First-principles data

Task: estimate the r2SCAN+rVV10 result for the reaction Ru(tmm)(CO)3 → Ru(tmm)(CO)2* + CO (Ru(tmm)(CO)3 = tricarbonyl(trimethylenemethane)ruthenium) on OH-functionalized 4H-SiC(0001) with one group on each top-layer Si atom (lateral cell area: 0.98 nm²) (remark: not checked against measurements; on the hexagonally stacked one of this polytype's two terraces).
Answer: reaction energy from the separated reactants to the separated products 1.14 eV

Q: What does r²SCAN give for $\mathrm{H_{i}}$ diffusion in cubic Nb (Im$\bar{3}$m) (H in 5-fold Nb coordination at the rate-determining saddle point for three-dimensional diffusion)?
A: The shortest hydrogen-niobium distance is 1.88 angstrom, the H offset from the nearest ideal Nb position is 1.74 angstrom and the H jump distance is 1.17 angstrom.

Q: What does ωB97X-D3(BJ) give for the gas-phase reaction SiCl3(CH2CH2CH3) + HOSiH2OSiH2OH → SiCl2(CH2CH2CH3)(OSiH2OSiH2OH) + HCl (second reactant: a molecular model of a pair of neighbouring silanols; surface modeled: silica)?
A: The reaction entropy change ΔS at 298 K and a pressure of 1 bar is -45.8 J/(mol K) and the ΔZPVE from reactants to products is -8.0 kJ mol⁻¹.

Task: estimate the rev-vdW-DF2 result for the reaction HCOOH* → COOH* + H* on Rh(111) precovered with 9.9 CO per nm² (1.01 nm² cell) (remark: this method missed its lab check on clean surfaces' barriers).
Answer: activation energy from the adsorbed reactant 1.23 eV, reverse reaction barrier with respect to separately adsorbed products 0.81 eV and apparent activation barrier, referenced to the gas-phase reactant 0.34 eV

Q: What does RPBE give for the Σ3 (22-1)/(001)[1-10] asymmetric tilt grain boundary in CsCl-type RhAl (remark: not checked against measurements)?
A: The γ$_{GB}$ is 1.074 J/m^2.

Q: What does a collision-limit estimate on PBE0-D3(BJ) give for the gas-phase reaction Ta(NtBu)(NEtMe)3 → Ta(NtBu)(NEtMe)2 + NEtMe (remark: not checked against measurements)?
A: The upper-limit estimate of log10(k$_{∞}$ / s⁻¹) at T = 200 °C is -19.7, the upper-limit estimate of log10(k$_{∞}$ / s⁻¹) at T = 300 °C is -12.6 and the upper-limit estimate of log10(k$_{∞}$ / s⁻¹) at T = 400 °C is -7.6.

Q: What does r2SCAN+rVV10//rev-vdW-DF2 give for CH$_{3}$CH$_{2}$CH$_{2}$ adsorbed on the Si-terminated NbSi$_{2}$(10$\bar{1}$2) surface (remark: the same calculation in rev-vdW-DF2 missed its lab check)?
A: The formation energy w.r.t. CH$_{4}$(g) + H$_{2}$(g) is 1.17 eV.

Task: estimate the transition-state theory on HSE06-D3(BJ)//r2SCAN+rVV10 result for the reaction Ru(chd)(CO)3 → Ru(chd)(CO)2* + CO (Ru(chd)(CO)3 = tricarbonyl(1,3-cyclohexadiene)ruthenium) on AlN(0001) with 3/4 ML NH$_{2}$ and 1/4 ML NH$_{3}$ on the top-layer Al atoms (in-plane cell area 1.00 nm², pressure of the gas 10 Pa) (remark: r2SCAN+rVV10 missed its lab check on sticking probabilities; the polar slab has an unscreened field).
Answer: Arrhenius parameter E$_{a}$ for the rate constant from the adsorbed state at 250 °C 1.94 eV, log k (base 10, k in s⁻¹) for the surface reaction from the adsorbed state at 250 °C -5.1, lg(k$_{rev}$/s⁻¹), T = 250 °C 11.7 and log10 of the reaction probability at 250 °C -17.8

Q: What does PBEsol + Boltzmann transport with a constant relaxation time give for B2 ScCu (geometry optimized at the r²SCAN level) (remark: the same calculation in r2SCAN missed its lab check on Hall coefficients for a constant mean free path)?
A: The initial slope dρ_H/dB of the ordinary Hall resistivity at 295 K (negative if electron-like) is 0.434 ×10⁻¹⁰ m³/C.

Task: estimate the PBE0-D3(BJ)//ωB97X-D3(BJ) result for gas-phase abstraction from AlH(CH$_{3}$)$_{2}$ by atomic hydrogen to form AlH(CH$_{2}$)(CH$_{3}$) and H$_{2}$ (remark: the same calculation in ωB97M-V missed its lab check on activation energies).
Answer: doublet TS enthalpy relative to isolated reactants (T = 298 K) 16.3 kJ mol⁻¹

Task: estimate the LAK on r2SCAN geometries result for an In atom (neighbours O at 2.06, 2.07, 2.09, 2.21 and 2.31 Å; nearest metal Zn at 2.92 Å; 5.73 Å from the defect) at an O vacancy holding one H (charge 0; as H on metal; the missing O was bonded to 1 In, 1 Ga and 1 Zn; nearest metals Ga at 1.8 Å, Zn at 1.9 Å, In at 2.7 Å, Zn at 3.0 Å and Zn at 3.3 Å) in a-In–Ga–Zn–O with cation ratio In:Ga:Zn = 2:1:2 (remark: a learned potential made the glass; it may ionize in a larger cell; this form is never the stable one in HSE06).
Answer: s-channel spin population in the atom's projector augmented-wave sphere 0.004 electrons, n$_{p}$↑ − n$_{p}$↓ within the atomic PAW sphere 0.002 electrons and l = 2 spin population in the atom's PAW augmentation sphere 0.002 electrons

Q: What does rev-vdW-DF2 with spin-orbit coupling give for bilayer 3R-WSe$_{2}$ with stacking sequence AbA-BcB from bottom to top (site letters run upward, anions uppercase, doped between two symmetric gate electrodes, Fermi statistics at 300 K, nuclei fixed, step = V$_{above}$ − V$_{below}$ with each vacuum potential extrapolated to mid-height between the outermost atoms) (remark: the same calculation in r2SCAN+rVV10 missed its lab check)?
A: The electrostatic potential jump at a sheet electron density of 3×10¹³ cm⁻² is -19.5 mV.

Q: What does RPBE on rescaled r2SCAN geometries give for a substrate-free layer, 1.05 nm thick, parallel to the (110) plane of cubic RuAl (Pm$\bar{3}$m) (5-atomic-layer slab, ordered F adsorption on the top side at a coverage of 7.9 × 10¹⁴ atoms/cm², conduction along [1$\bar{1}$0] at 300 K) (remark: not checked against measurements; functionals differ widely on its moments)?
A: The ballistic conductance normalised to width is 10.3 G₀/nm, the area-specific ballistic conductance G$_{bal}$/A is 0.748 ×10¹⁵ S/m², the bulk-normalized ballistic conductance per area is 0.563, the σ/σ$_{bulk}$ (same constant τ) is 0.338 and the ballistic conductance relative to the clean film along the same crystal direction is 0.824.

Q: What does r2SCAN+rVV10 give for the added Ni atom (originally bonded to 4 Cl) carrying 1 PMe3 on (10$\bar{1}$4) surface of NiCl$_{2}$ with one extra NiCl$_{2}$ unit (lateral cell area of 1.44 nm²) (remark: another spin state is close in energy)?
A: The atomic charge of Ni from Bader analysis is 0.91 e, the Σq_Bader over the ligands is 0.37 e, the outward atomic displacement of Ni is 0.76 angstrom, the smallest bond length linking the nickel atom to the surface is 2.21 angstrom and the CN of Ni to the surface (remaining bonds, excluding ligands) is 3.

Q: What does PBEsol (partly with r2SCAN force constants) + T-matrix and Boltzmann transport give for silicon vacancies in c-Si (q = +2, defect density 1×10²⁰ cm⁻³, without phonon-carrier scattering) (remark: the same calculation in r2SCAN missed its lab check on dopants that give free carriers; the change in the bonds probably reaches beyond the atoms calculated; from a small supercell, whose images affect the defect strongly; a lower structure may have been missed; this charge state may not be the stable one; rough, as an atom is too loosely held to be harmonic; sensitive to a small gap between the defect's levels)?
A: The κ$_{ph}$ at T = 200 K is 49.1 W m-1 K-1, the κ$_{ph}$ at T = 400 K is 31.4 W m-1 K-1 and the κ$_{ph}$ at T = 600 K is 23.7 W m-1 K-1.

Task: estimate the RPBE result for a fully strained (unrelaxed in-plane) epitaxial Re layer on Ag(110) (remark: the same calculation in r2SCAN+rVV10 missed its lab check on wetting).
Answer: energy per atom to add ML 1, referenced to strain-free bulk metal (negative if wetting) 3.92 eV, layer 2 addition energy per atom, relative to the equilibrium bulk metal -0.72 eV, layer 3 addition energy per atom, relative to the equilibrium bulk metal 0.07 eV, surface energy change Δγ at 1 ML, with the film metal referenced to its bulk 5.01 J/m^2, binding energy per atom of the first monolayer relative to free atoms (positive = bound) 3.12 eV and ΔE$_{bury}$ per atom (first ML beneath one substrate layer) -0.82 eV

Q: What does HSE give for monoclinic (P21/c) Hf0.5Zr0.5O2 with Y on 6.25% of the cation sites and F on 3.12% of the anion sites (stress-free, one quasi-random Hf15Zr15Y2O62F2 cell)?
A: The mean static dielectric constant at fixed strain is 17.8, the lowest principal low-frequency permittivity at constant strain, electronic plus ionic is 15.3, the second-largest principal static permittivity at constant strain is 18.2 and the greatest principal value of the static relative permittivity tensor at zero strain change is 19.9.

Task: estimate the HISS result for Si-site As ($\mathrm{As_{Si}}$) in beta-Si$_{3}$N$_{4}$ (net spin moment: 1 μB for charge 0, 0 μB for charge -1, metastable defect configuration for charge 0) (remark: it has rearranged away from the named sites; one charge is never the lowest (negative U)).
Answer: configuration coordinate displacement ΔQ for the 0/-1 transition 1.06 amu^½ Å and largest single-atom relaxation between charge states 0 and -1 0.11 angstrom

Q: What does transition-state theory on ωB97M-V//r2SCAN+rVV10 give for the reaction O-H* + HfI4 → O-HfI3* + HI at a full inhibitor layer of bis(dimethylamino)dimethylsilane (bound by SiMe2(NMe2)2 + H* → SiC4H12N* + C2H7N; 1.7 per nm²), less one molecule per cell, on a-HfO$_{2}$ (6.7 OH/nm²) (in-plane cell area 1.19 nm², pressure of the gas 10 Pa) (remark: not checked against measurements; from a constrained structure, not a true saddle; one patch of a glass that a learned potential made; other bonds change too; the top may be a constrained point on the way into the layer; with estimated vibrations)?
A: The lg(r$_{net}$ / s⁻¹) per site, competing pathways excluded, T = 150 °C is 4.0, the lg(r$_{net}$ / s⁻¹) per site, competing pathways excluded, T = 250 °C is 3.9 and the lg(r$_{net}$ / s⁻¹) per site, competing pathways excluded, T = 350 °C is 3.9.

Task: estimate the r2SCAN+rVV10//rev-vdW-DF2 result for adsorbed layer of Al atoms on W(110) (simulation cell of 1.14 nm² in the surface plane) (remark: not checked against measurements).
Answer: average formation energy per adsorbed species at 0.9 per square nanometre, referred to solid aluminum -0.64 eV, average formation energy per adsorbed species at 8.8 per square nanometre, referred to solid aluminum -1.04 eV, average formation energy per adsorbed species at 10.5 per square nanometre, referred to solid aluminum -1.06 eV, average formation energy per adsorbed species at 12.3 per square nanometre, referred to solid aluminum -1.00 eV and average formation energy per adsorbed species at 14.1 per square nanometre, referred to solid aluminum -0.95 eV

Q: What does r2SCAN+rVV10 on rescaled r2SCAN geometries give for the V_Al–B complex in cubic NiAl (Pm$\bar{3}$m) (B with 8 Ni and 6 Al neighbors, incl. vacancy formation, μ_B from B$_{2}$H$_{6}$ with H$_{2}$ released, μ_Al from pure Al) (remark: not checked against measurements)?
A: The dissolution energy neglecting zero-point vibrations is 2.34 eV and the impurity solution energy after r2SCAN zero-point correction is 1.95 eV.

Task: estimate the PBEsol ΔSCF on r2SCAN+rVV10 geometries result for a C atom (in C10H24MoN3; bonded to 3 H and C; one of 6 alike) of the adsorbed product of the step O-H* + Mo(NtBu)2(NMe2)2 → O-Mo(NtBu)2(NMe2)* + HNMe2 on α-cristobalite SiO2(101) with 4.9 single silanols per nm² (coverage 0.61 per nm²) (remark: its lab check passed, but had no case like this; the product may have lower forms).
Answer: C 1s BE (vs. E$_{vac}$ of the adsorbate-free surface, one-point calibration to experiment) 289.94 eV

Task: estimate the RPBE//r2SCAN+rVV10 result for the etch step HCl(g) → Cl (on 1 Al) + H (on 3 Al) (HCl breaking its H-Cl bond) on clean Al(111) (lateral cell area of 1.10 nm²) (remark: not checked against measurements).
Answer: initial-state adsorption energy E$_{ads}$ (negative values indicate binding) 0.00 eV and reaction energy from the separated reactants to the product -0.67 eV

Q: What does r²SCAN give for an O atom (bonded to 2 In and 2 Ga at 1.84 to 2.43 Å) in a-In–Ga–Zn–O with cation ratio In:Ga:Zn = 4:2:3 (sample 5, generated by quenching, no defect introduced) (remark: such values missed their lab check; a learned potential made the glass)?
A: The C_Q (e²qQ/h) of ¹⁷O is -2.59 MHz and the EFG asymmetry parameter η is 0.62.

Q: What does HSE give for interstitial Au ($\mathrm{Au_{i}}$) in zinc-blende InP (F$\bar{4}$3m) (remark: a lower state may be missing; this method missed its lab check)?
A: The most positive thermodynamically stable charge state is 1 e and the minimum stable charge state is 0.00 e.

Task: estimate the HSE06 on r2SCAN geometries result for a Ga atom (neighbours O at 1.82, 1.83 and 1.91 Å; nearest metal Ga at 3.07 Å; 1.82 Å from the defect) with the most spin in its sphere at an O vacancy (charge +1; the missing O was bonded to 1 Ga and 2 Zn; nearest metals Ga at 1.8 Å, Zn at 2.0 Å, Zn at 2.3 Å, Ga at 3.2 Å and Ga at 3.5 Å) in a-In–Ga–Zn–O with cation ratio In:Ga:Zn = 1:4:1 (remark: a learned potential made the glass; this form is never the stable one in HSE06).
Answer: s-channel spin population in the atom's projector augmented-wave sphere 0.102 electrons, n$_{p}$↑ − n$_{p}$↓ within the atomic PAW sphere 0.104 electrons and l = 2 spin population in the atom's PAW augmentation sphere 0.007 electrons

Task: estimate the r2SCAN-D4//PBE0-D3(BJ) result for the gas-phase reaction Ta(CH3O)5 → TaO(CH3O)4 + CH3 (remark: not checked against measurements).
Answer: reaction enthalpy at 298 K 326.3 kJ mol⁻¹

Task: estimate the r2SCAN+rVV10 result for a neutral Ga atom on Ge's site in Cl-passivated Ge(001)-(2×1) (1.28 nm² slab cell).
Answer: d$_{avg}$ of the Ga–host bonds with Ga in atomic layer 6 2.43 angstrom, mean length of the Ga atom's bonds to the host (in the ninth atomic layer) 2.43 Å and mean length of the Ga atom's bonds to the host (in the top atomic layer, without that site's Cl) 2.43 Å

Q: What does r²SCAN give for an O atom (bonded to 1 In, 1 Ga and 1 Zn at 1.82 to 2.12 Å) in a-In–Ga–Zn–O with cation ratio In:Ga:Zn = 5:1:6 (sample 4, generated by quenching, no defect introduced) (remark: such values missed their lab check; a learned potential made the glass)?
A: The C_Q (e²qQ/h) of ¹⁷O is 4.89 MHz and the EFG asymmetry parameter η is 0.23.

Q: What does r²SCAN give for an O atom (bonded to 3 Ga at 1.83 to 2.07 Å) in amorphous In-Ga-Zn oxide (In:Ga:Zn = 1:3:2) (defect-free, quenched sample 1) (remark: such values missed their lab check; a learned potential made the glass)?
A: The C_Q (e²qQ/h) of ¹⁷O is 5.38 MHz and the EFG asymmetry parameter η is 0.71.

Q: What does r²SCAN give for O at a vacancy trap site in hexagonal Hf (P6$_{3}$/mmc) (O coordinated by 5 Hf) (remark: not checked against measurements; a site further from the vacancy may bind it more)?
A: The vacancy trapping energy of interstitial oxygen neglecting zero-point energy (positive when trapping is favorable) is 0.08 eV and the interstitial O–vacancy binding energy including zero-point energy (positive = attractive) is 0.08 eV.

Q: What does HSE give for N on O's site in amorphous In2O3 (remark: a learned potential made the glass; not checked against measurements, and a related check on crystals missed)?
A: The standard deviation over sites of the Fermi level at which charge states +1 and -1 have equal formation energy is 0.23 eV and the standard deviation of ε(+1/-1) − E$_{VBM}$ across sites is 0.27 eV.